With r²SCAN, we obtain for hexagonal PaSiB (space group P-6m2, no. 187) an electronic density of states at the Fermi level N(E_F) of 0.43 per eV per atom.
With r²SCAN+rVV10, we obtain for monoclinic Na4SrSi2Te6 (space group C2, no. 5) a heat of formation of -0.94 eV/atom.
With r²SCAN, we obtain for rhombohedral La8O5N3 (space group R-3m, no. 166) a T_vis of a 10 nm film of 92 %, a width of the energy range where the principal components of Re ε differ in sign of 0.00 eV and an interband ε_2 averaged over 800–2500 nm of 1.9.
Calculations on triclinic MgGe4V2O12 (space group P1, no. 1) with r²SCAN+U yield an elastic stiffness C44 of 50.8 GPa, an elastic stiffness C55 of 65.0 GPa, an elastic stiffness C66 of 49.3 GPa, an elastic stiffness C14 of 10.7 GPa, an elastic stiffness C15 of 3.5 GPa and an elastic stiffness C16 of 20.0 GPa.
With r²SCAN+U, we obtain for monoclinic KCe(SO4)2·H2O (space group P21/c, no. 14) an elastic stiffness C11 of 72.3 GPa, an elastic stiffness C12 of 30.0 GPa, an elastic stiffness C13 of 31.5 GPa, an elastic stiffness C22 of 37.6 GPa, an elastic stiffness C23 of 21.9 GPa and an elastic stiffness C33 of 79.6 GPa.
With r²SCAN, we obtain for CdZnS2 (space group Pmc21) a heat of formation of -0.88 eV/atom.
Calculations on orthorhombic perovskite sodium magnesium hydride with r²SCAN yield an E_hull of 0.0 meV per atom, an energy of cohesion of 2.26 eV/atom and a mass per unit volume of 1.52 g/cc.
With r²SCAN, we obtain for tetragonal VFe5 (space group P4/mmm, no. 123) a ⟨q_Bader⟩(V) of 0.83 e and a ⟨q_Bader⟩(Fe) of -0.17 e.